DFT results

compound  space group  method  density of electronic states g(E) within roughly 0.4 eV on either side of the Fermi level [states/eV per atom]
Y3Pd3Zn2Cd  Amm2  optPBE-vdW  0.671